{"compound": "rhombohedral potassium cadmium trichloride", "space_group": "R-3", "method": "HSE06 hybrid DFT", "calculated Eg (direct) [eV]": 5.37}
{"compound": "hexagonal Li3AgGe", "space_group": "P63/mmc", "method": "r²SCAN+rVV10", "formation enthalpy [eV atom⁻¹]": -0.21}
{"compound": "orthorhombic Cs2NbOBr5", "space_group": "Cmcm", "method": "r2SCAN meta-GGA", "crystal density [g/cm3]": 4.16, "signed distance to the hull of all other phases (positive above) [meV per atom]": 19, "energy of cohesion [eV atom⁻¹]": 3.72}
{"compound": "WMn2Co4Ge", "space_group": "I41/amd", "method": "r2SCAN meta-GGA", "net spin moment [μ_B/atom]": 1.50}
{"compound": "tetragonal PdTl2", "space_group": "I4/mcm", "method": "r2SCAN meta-GGA", "formation enthalpy [eV atom⁻¹]": -0.17}
{"compound": "Mg2Nb4O7", "space_group": "P4/mmm", "method": "DFT (PBE)", "V/N [Å3/atom]": 11.7}
{"compound": "monoclinic KTl2Ag3S3", "space_group": "P21/m", "method": "r²SCAN+rVV10", "crystal density [g/cm3]": 6.40, "energy of cohesion [eV atom⁻¹]": 3.12}
{"compound": "CuInBr4", "space_group": "I-4", "method": "DFT (PBE)", "crystal density [g/cm3]": 3.76, "energy of cohesion [eV atom⁻¹]": 2.54}